Crystal; Case; Functional; Remark; Result
Cl-covered Si(001)-2×1; "reaction SiH4(g) + Cl* → SiH3* + HCl(g) (exchange with a surface group; the two bonds swap partners) at a surface Ge atom next to Ge, 2.36 nm² cell"; r2SCAN+rVV10; other bonds change too; length of the new Si-Ge bond in the product 2.39 Å
chlorine-passivated (2×1) reconstruction of the germanium (001) surface, outside the reaction site; reaction SiH2Cl2(g) → SiH2Cl* + Cl* (dissociative adsorption) at the two atoms of one dimer (bare Ge and bare Ge), cell cross-section 2.56 nm² parallel to the surface; r2SCAN+rVV10; -; "length of the new Si-Ge bond in the product 2.40 Å; length of the new Cl-Ge bond in the product 2.16 Å"